Calculated properties

DFT (r2SCAN) run on zincblende MgTe, +1.6% uniaxial strain along [001] finished: strain energy Es = 0.645 meV atom⁻¹, stress along the uniaxial loading direction (positive for tension) = 0.398 GPa